| Formula | Space group | Functional | Result |
|---|---|---|---|
| SrCaCdBr6 | No. 163 | r2SCAN+rVV10 | unsigned quadrupole coupling constant (QCC) of Ca 0.270 MHz; max. NQR freq. (Ca) 0.058 MHz; EFG Vzz (Cd) -0.20 ×10²¹ V/m²; quadrupole asymmetry parameter for cadmium 0.00; EFG Vzz (Br) -13.6 ×10²¹ V/m²; quadrupole asymmetry parameter for bromine 0.98 |
| KMnCl3·2H2O | No. 2 | r2SCAN+U | unsigned quadrupole coupling constant (QCC) of Mn 13.4 MHz; max. NQR freq. (Mn) 3.93 MHz |
| C22H22CoN8O6S2 | P-1 | r2SCAN+rVV10 | unsigned quadrupole coupling constant (QCC) of S 1.61 MHz; max. NQR freq. (S) 0.883 MHz |
| K2Sc2Sb2S | No. 139 | r2SCAN+rVV10 | unsigned quadrupole coupling constant (QCC) of Sc 20.8 MHz; max. NQR freq. (Sc) 4.10 MHz; EFG Vzz (Sb) -3.34 ×10²¹ V/m²; quadrupole asymmetry parameter for antimony 0.00; unsigned quadrupole coupling constant (QCC) of Sb 43.9 MHz; max. NQR freq. (Sb) 13.2 MHz |
| Ti3CuZn2 | No. 123 | r2SCAN meta-GGA | unsigned quadrupole coupling constant (QCC) of Zn 12.8 MHz; max. NQR freq. (Zn) 3.85 MHz |
| Zr2Ni6Al | No. 164 | r2SCAN meta-GGA | unsigned quadrupole coupling constant (QCC) of Ni 8.59 MHz; max. NQR freq. (Ni) 4.91 MHz; EFG Vzz (Al) -1.86 ×10²¹ V/m²; quadrupole asymmetry parameter for aluminum 0.00; unsigned quadrupole coupling constant (QCC) of Al 6.59 MHz; max. NQR freq. (Al) 1.98 MHz |
| NiHfTeO6 | No. 163 | r2SCAN+U | unsigned quadrupole coupling constant (QCC) of Hf 2062 MHz; max. NQR freq. (Hf) 442 MHz; EFG Vzz (Te) 2.49 ×10²¹ V/m²; quadrupole asymmetry parameter for tellurium 0.00; EFG Vzz (O) 11.0 ×10²¹ V/m²; quadrupole asymmetry parameter for oxygen 0.54 |
| PdPt2Al2 | No. 127 | r2SCAN meta-GGA | unsigned quadrupole coupling constant (QCC) of Al 8.67 MHz; max. NQR freq. (Al) 2.41 MHz |
| KLiHfO3 | Cmcm | r2SCAN meta-GGA | unsigned quadrupole coupling constant (QCC) of Li 0.132 MHz; max. NQR freq. (Li) 0.069 MHz; EFG Vzz (Hf) 19.6 ×10²¹ V/m²; quadrupole asymmetry parameter for hafnium 0.86; unsigned quadrupole coupling constant (QCC) of Hf 1599 MHz; max. NQR freq. (Hf) 316 MHz |
| LaY2In | Imm2 | r2SCAN meta-GGA | unsigned quadrupole coupling constant (QCC) of In 27.8 MHz; max. NQR freq. (In) 4.40 MHz |
| SrMnO2Br | No. 63 | r2SCAN+U | unsigned quadrupole coupling constant (QCC) of Mn 85.0 MHz; max. NQR freq. (Mn) 25.4 MHz; EFG Vzz (O) -3.42 ×10²¹ V/m²; quadrupole asymmetry parameter for oxygen 0.39; unsigned quadrupole coupling constant (QCC) of O 2.12 MHz; max. NQR freq. (O) 0.618 MHz |
| Ba5Ga2Sb | No. 140 | r2SCAN meta-GGA | unsigned quadrupole coupling constant (QCC) of Sb 73.6 MHz; max. NQR freq. (Sb) 22.1 MHz |
| schafarzikite-type MgSb2O4 | - | r2SCAN meta-GGA | unsigned quadrupole coupling constant (QCC) of Sb 508 MHz; max. NQR freq. (Sb) 152 MHz |
| MgNiIn | No. 11 | r2SCAN meta-GGA | unsigned quadrupole coupling constant (QCC) of Ni 7.31 MHz; max. NQR freq. (Ni) 3.87 MHz; EFG Vzz (In) -19.3 ×10²¹ V/m²; quadrupole asymmetry parameter for indium 0.89; unsigned quadrupole coupling constant (QCC) of In 360 MHz; max. NQR freq. (In) 56.0 MHz |
| CaCuGa2Al | No. 119 | r2SCAN meta-GGA | unsigned quadrupole coupling constant (QCC) of Cu 4.22 MHz; max. NQR freq. (Cu) 2.11 MHz; EFG Vzz (Ga) 2.12 ×10²¹ V/m²; quadrupole asymmetry parameter for gallium 0.29; unsigned quadrupole coupling constant (QCC) of Ga 8.75 MHz; max. NQR freq. (Ga) 4.43 MHz |
| Sr2AuIn | No. 123 | r2SCAN meta-GGA | unsigned quadrupole coupling constant (QCC) of In 186 MHz; max. NQR freq. (In) 31.0 MHz |
| Cu2ZrIn | No. 194 | r2SCAN meta-GGA | unsigned quadrupole coupling constant (QCC) of Zr 7.10 MHz; max. NQR freq. (Zr) 2.13 MHz; EFG Vzz (In) 13.2 ×10²¹ V/m²; quadrupole asymmetry parameter for indium 0.00; unsigned quadrupole coupling constant (QCC) of In 247 MHz; max. NQR freq. (In) 41.2 MHz |
| C12H17NO5S | No. 2 | r2SCAN+rVV10 | unsigned quadrupole coupling constant (QCC) of S 2.57 MHz; max. NQR freq. (S) 1.29 MHz |
| LaSc2Ir9 | No. 166 | r2SCAN meta-GGA | unsigned quadrupole coupling constant (QCC) of Sc 6.26 MHz; max. NQR freq. (Sc) 1.34 MHz |
| Ni2Sc2O7 | Fd-3m | r2SCAN+U | unsigned quadrupole coupling constant (QCC) of Sc 25.4 MHz; max. NQR freq. (Sc) 5.44 MHz |
| C12H12Br4CuN2 | No. 2 | r2SCAN+rVV10 | unsigned quadrupole coupling constant (QCC) of Cu 21.2 MHz; max. NQR freq. (Cu) 10.6 MHz |
| TbCoGa | Pnma | r2SCAN meta-GGA | unsigned quadrupole coupling constant (QCC) of Ga 27.5 MHz; max. NQR freq. (Ga) 14.5 MHz |
| C16H12I2MnN8 | C2/c | r2SCAN+rVV10 | unsigned quadrupole coupling constant (QCC) of I 286 MHz; max. NQR freq. (I) 85.3 MHz |
| Ca4In2Ga | No. 166 | r2SCAN meta-GGA | unsigned quadrupole coupling constant (QCC) of Ga 2.52 MHz; max. NQR freq. (Ga) 1.26 MHz |